Calculated properties

[hybrid DFT (HSE06)] Sn2Au3Sr (C2/m, monoclinic): DOS within ~0.4 eV of EF = 0.267 states/eV per atom